First-principles data

Sc₂HfZrN₄ [P2/m, monoclinic] / DFT (r2SCAN) / Zr NQCC (absolute value): 1.93 MHz / highest NQR transition frequency for Zr: 0.566 MHz
Ba₂Sn₃Ge₂ [C2/m, monoclinic] / DFT (r2SCAN) / mean atomic volume: 32 Å³ per atom
Ba2ZnSbN [P21/m] / r²SCAN+rVV10 shifted to the HSE06 gap / refractive index at 589 nm at 18° to the c axis: 3.31 / real part of the refractive index for E ∥ b at 589 nm: 3.95 / principal refractive index at 589 nm (37° from a): 3.99
ordered Rb₀.₈Na₀.₂I [R3̄m, rhombohedral] / r²SCAN shifted to the HSE06 gap+SOC / static index of refraction (electronic only): 1.73 / high-frequency dielectric constant: 2.99 / n(589 nm): 1.77 / static electronic birefringence: 0.004 / refractive-index anisotropy at 589 nm: 0.005 / Abbe number: 26
SrPtSb [P6₃/mmc, hexagonal] / r²SCAN+rVV10 / distance between the nearest platinum and antimony atoms: 2.60 Å / distance between the nearest strontium and platinum atoms: 3.46 Å
C₇H₈Br₂ [P1̄, triclinic] / r²SCAN+rVV10 shifted to the HSE06 gap / static index of refraction (electronic only): 1.96 / high-frequency dielectric constant: 3.84 / n(589 nm): 2.14 / static electronic birefringence: 0.529 / refractive-index anisotropy at 589 nm: 0.850 / E_onset (direct absorption, α = 1/μm): 2.82 eV
LiBeN [P21/c] / DFT (r2SCAN) / bulk modulus K: 99 GPa
Sr₂MnIrO₆ [I4/m, tetragonal] / r²SCAN+U / distance between the nearest manganese and oxygen atoms: 1.93 Å / distance between the nearest iridium and oxygen atoms: 1.94 Å / distance between the nearest strontium and oxygen atoms: 2.58 Å
Tl₂Ag₂ThS₄ [C2/m, monoclinic] / r²SCAN+rVV10 / conduction-band effective mass: 0.35 m0
Ca₃Zn₃Ga₈ [Immm, orthorhombic] / DFT (r2SCAN) / CIELAB lightness: 84 / redness (a*): -1 / yellowness (b*): 0.00 / metric chroma C*ab: 1
strontium cyanate (SrC₂O₂N₂) [R3c, rhombohedral] / DFT (r2SCAN) / electron effective mass for density of states calculations: 7.3 m0 / Nc at 300 K: 5e+20 cm⁻³ / CB1–CB2 separation: 0.00 eV / effective mass of holes: 4.3 m0 / hole density-of-states effective mass: 14 m0 / effective DOS Nv (T = 300 K): 1.3e+21 cm⁻³
Tl₂ZnSiSe₄ [I4̄2m, tetragonal] / r²SCAN+rVV10 / electron effective mass for density of states calculations: 0.34 m0 / Nc at 300 K: 5e+18 cm⁻³ / CB1–CB2 separation: 2.12 eV / effective mass of holes: 0.64 m0 / hole density-of-states effective mass: 1.3 m0 / effective DOS Nv (T = 300 K): 3.6e+19 cm⁻³
Pb₃Te₂At₂ [C2/m, monoclinic] / r²SCAN+rVV10 / me*[010]: 0.19 m0 / electron effective mass along a direction 12° from [101]: 0.20 m0 / electron effective mass along a direction 23° from [101̄]: 0.41 m0
CaLaMg₂ [P4/mmm, tetragonal] / DFT (r2SCAN) / La NQCC (absolute value): 13.2 MHz / highest NQR transition frequency for La: 2.83 MHz / EFG tensor eigenvalue Vzz for Mg: 0.11 ×10²¹ V/m² / ηQ(Mg): 0.00 / Mg NQCC (absolute value): 0.544 MHz / highest NQR transition frequency for Mg: 0.163 MHz
Ba₃Te₂S [Immm, orthorhombic] / r²SCAN+rVV10 / EFG tensor eigenvalue Vzz for Te: 1.91 ×10²¹ V/m² / ηQ(Te): 0.20 / EFG tensor eigenvalue Vzz for S: 1.40 ×10²¹ V/m² / ηQ(S): 0.76 / S NQCC (absolute value): 2.35 MHz / highest NQR transition frequency for S: 1.28 MHz
Gd₃NbO₇ [Pc, monoclinic] / r²SCAN shifted to the HSE06 gap / static index of refraction (electronic only): 2.06 / high-frequency dielectric constant: 4.26 / n(589 nm): 2.11 / static electronic birefringence: 0.087 / refractive-index anisotropy at 589 nm: 0.095 / Abbe number: 34
NaCmBr4 [P-1] / r²SCAN+rVV10 / largest sphere-integrated spin magnetic moment: 6.73 μB
Ag₂MgF₄ [I4/mmm, tetragonal] / DFT (r2SCAN) / elastic constant C11: 129 GPa / elastic constant C12: 44.9 GPa / elastic constant C13: 60.3 GPa / elastic constant C33: 140 GPa / elastic constant C44: 1.9 GPa / elastic constant C66: 26.7 GPa
C₁₃H₈AgF₃N₂O₃S₂ [P1̄, triclinic] / r²SCAN+rVV10 / electron effective mass for density of states calculations: 10 m0 / Nc at 300 K: 8.1e+20 cm⁻³ / CB1–CB2 separation: 0.18 eV / effective mass of holes: 40 m0 / hole density-of-states effective mass: 11 m0 / effective DOS Nv (T = 300 K): 8.8e+20 cm⁻³
Cs₃NaIrO₄ [C2/c, monoclinic] / DFT (r2SCAN) / conduction-band effective mass: 15.00 m0
antimony(III) bromide (SbBr₃) [Pnma, orthorhombic] / hybrid DFT (HSE06) / computed energy gap: 3.8 eV
TaFe₄Sn [F4̄3m, cubic] / DFT (r2SCAN) / heat of formation: 0.0 eV/atom
CaNi₂O₄ [C2/m, monoclinic] / r²SCAN+U / EFG tensor eigenvalue Vzz for Ca: 2.27 ×10²¹ V/m² / ηQ(Ca): 0.30 / Ca NQCC (absolute value): 2.24 MHz / highest NQR transition frequency for Ca: 0.476 MHz
pyrite-type cobalt phosphosulphide / DFT (r2SCAN) / electron effective mass for density of states calculations: 9.4 m0 / Nc at 300 K: 7.3e+20 cm⁻³ / CB1–CB2 separation: 0.00 eV / effective mass of holes: 0.55 m0 / hole density-of-states effective mass: 2.9 m0 / effective DOS Nv (T = 300 K): 1.2e+20 cm⁻³
GeS2F12 [Pnnm] / r²SCAN+rVV10 / hole mass parallel to the c-axis: 1.6 m0 / hole effective mass along b: 6.5 m0 / effective mass of holes in the a direction: 11 m0
NiCu₃ [C2/m, monoclinic] / DFT (r2SCAN) / real relative permittivity (n² − k²) at 633 nm: -11 / absorptive part ε2 of the complex permittivity for 633 nm light: 18
C₁₅H₈Cl₄N₂O [P1̄, triclinic] / r²SCAN+rVV10 / electron effective mass for density of states calculations: 11 m0 / Nc at 300 K: 9.1e+20 cm⁻³ / CB1–CB2 separation: 0.01 eV / effective mass of holes: 4.6 m0 / hole density-of-states effective mass: 6.7 m0 / effective DOS Nv (T = 300 K): 4.4e+20 cm⁻³
CsPb₂PdBr₈ [P1̄, triclinic] / r²SCAN+rVV10 / 5p-projected electron count per Cs site in the occupied bands: 6.0 / centroid of the occupied Cs 5p PDOS (E_VBM = 0): -7.15 eV / 6s-projected electron count per Pb site in the occupied bands: 2.0 / centroid of the occupied Pb 6s PDOS (E_VBM = 0): -6.88 eV / 6p-projected electron count per Pb site in the occupied bands: 1.4 / 4d-projected electron count per Pd site in the occupied bands: 8.7
CsMgFe₂Cl₈ [P1̄, triclinic] / r²SCAN+U+rVV10 / 5p-projected electron count per Cs site in the occupied bands: 6.0 / centroid of the occupied Cs 5p PDOS (E_VBM = 0): -7.19 eV / 3d-projected electron count per Fe site in the occupied bands: 6.0 / centroid of the occupied Fe 3d PDOS (E_VBM = 0): -5.15 eV / 3p-projected electron count per Cl site in the occupied bands: 5.6 / centroid of the occupied Cl 3p PDOS (E_VBM = 0): -2.89 eV
Ca₂ErRuO₆ [P2₁/c, monoclinic] / DFT (r2SCAN) / Bader partial charge averaged over Ca sites: 1.60 e / Bader partial charge averaged over Er sites: 2.15 e / Bader partial charge averaged over Ru sites: 2.16 e / Bader partial charge averaged over O sites: -1.25 e
HoErO₂Se [P2₁/m, monoclinic] / DFT (r2SCAN) / hole effective mass along b: 0.32 m0 / m* of holes at 15° from the normal to (001): 3.4 m0 / effective hole mass along a direction 15° from the a axis: 6.7 m0
LiLa₂CuO₂Te₂ [P4̄m2, tetragonal] / r²SCAN shifted to the HSE06 gap / real part of the refractive index at 589 nm with the electric field perpendicular to c: 2.76 / real part of the refractive index for E ∥ c at 589 nm: 2.68